Calculated properties

r²SCAN+SOC gives cubic Laves phase lanthanum dialuminide a mean density of states in a window of roughly ±0.4 eV centred on E$_F$ of 0.510 states/eV per atom.